Calculated properties

| Compound | Space group | System | Functional | Remark | Surface energy [J m-2] |
|---|---|---|---|---|---|
| Bi$_{3}$Pd | Im$\bar{3}$, cubic | (100) facet | r2SCAN | - | 0.5 |
| MoSr$_{3}$O$_{6}$ | R$\bar{3}$, rhombohedral | (01$\bar{1}$2) facet | r2SCAN | - | 0.9 |
| GaNb$_{6}$Ta | Pm$\bar{3}$, cubic | (100) facet | r2SCAN | - | 2.4 |
| ScZr2Ga2 | P4/mbm | (111) surface | r2SCAN | - | 1.8 |
| PtICl | P$\bar{1}$, triclinic | (01$\bar{1}$) facet | r2SCAN+rVV10 | - | 0.2 |
| Na2Ti3O7-type Ti$_{3}$Li$_{2}$O$_{7}$ | - | (10$\bar{1}$) facet | r2SCAN | - | 0.8 |
| Li8Ag5 | I-43m | (211) surface | r2SCAN | - | 0.7 |
| Co$_{2}$Fe$_{15}$Sm$_{2}$ | Cm, monoclinic | (110) facet | r2SCAN | - | 1.9 |
| Co$_{2}$ZrB$_{2}$ | I4/mmm, tetragonal | (001) facet, spin-restricted | r2SCAN | - | 2.7 |
| Ta$_{5}$B$_{6}$ | Cmmm, orthorhombic | (101) facet | r2SCAN | - | 3.1 |
| AlNi$_{9}$La$_{2}$ | Cmmm, orthorhombic | (100) facet | r2SCAN | - | 1.8 |
| ScAgSr$_{2}$O$_{4}$ | P4/mmm, tetragonal | (101) facet | r2SCAN | - | 0.8 |
| SrCaSn | Pnma | (112) surface | r2SCAN | - | 0.7 |
| FeNd3O6 | Cmc21 | (021)-oriented surface | r2SCAN | - | 1.3 |
| HgGa4Sb4Te | Cm | (510) surface | r2SCAN+rVV10 | - | 0.6 |
| MgHg8Cd7O16 | C2/m | (20-1) surface | r2SCAN | - | 0.4 |
| CdCu$_{2}$GeTe$_{2}$S$_{2}$ | Fmm2, orthorhombic | (113) facet | r2SCAN+rVV10 | - | 0.5 |
| Ru$_{2}$Y$_{5}$ | C2/c, monoclinic | (11$\bar{1}$) facet | r2SCAN | - | 1.2 |
| V$_{3}$Ba$_{2}$O$_{9}$ | P2$_{1}$, monoclinic | (010) facet | r2SCAN | may be polar | 0.7 |
| V9Fe3Ga4 | Pm | (21-2) surface | r2SCAN | - | 2.2 |
| AlMoHf | Cmcm, orthorhombic | (101) facet | r2SCAN | - | 2.3 |
| 15R-ZnS | R3m, rhombohedral | (10$\bar{1}$1) facet | r2SCAN | - | 0.6 |
| Ni$_{7}$GeSi$_{16}$ | Fm$\bar{3}$m, cubic | (111) facet, spin-restricted | r2SCAN | - | 0.9 |
| Ga$_{3}$CuHf$_{3}$ | C2/m, monoclinic | (113) facet | r2SCAN | - | 1.9 |